First-principles data

half-reaction [Ru(C10H12N2O8)(H2O)]⁻(aq) + e⁻ ⇌ [Ru(C10H12N2O8)(H2O)]²⁻(aq), ligand, in any protonation state: ethylenediaminetetraacetate by ωB97M-V/C-PCM//B3LYP-D4 with no outer waters and a literature proton hydration energy (remark: the same calculation in ωB97M-V/SMD missed its lab check) => E°_red (vs. SHE) -0.19 V
wurtzite ZnO (P63mc), Cu on Zn's site next to Si on Zn's site, charge +1, C1 symmetry, local vibrational mode: the 5th highest of 6, mostly of atoms other than the defect's Si, in a phonon gap by r2SCAN (remark: its lab check passed, but had no case like this) => vibrational frequency in the harmonic approximation 335 cm-1, harmonic frequency with the defect's ²⁸Si replaced by ³⁰Si 335 cm-1
Mo(CO)6 on unpassivated, bare Ti(0001), intact molecule, surface coverage 0.84 nm^-2 by r2SCAN+rVV10 (remark: may include a change of the slab's magnetic state; the slab's magnetism is unchecked; the slab's magnetism is probably much exaggerated; at best metastable, as a reacted form is lower in r2SCAN+rVV10) => min. d(Mo–Ti), adsorbate Mo to surface Ti 2.69 Å, min. d(O–Ti), adsorbate O to surface Ti 2.00 Å, min. d(C–Ti), adsorbate C to surface Ti 2.04 Å, largest Δd(C-O) on adsorption 0.297 Å, largest Δd(Mo-C) on adsorption 0.261 Å
AlAs, Si_Al–C_As center, charge 0, C3v symmetry, local vibrational mode: the highest of 5 found about its light atoms, mainly a stretch of Si-C by PBEsol at r2SCAN's lattice (remark: further local modes may be missing) => harmonic wavenumber for a supercell of 64 lattice sites with single-k-point sampling 641 cm-1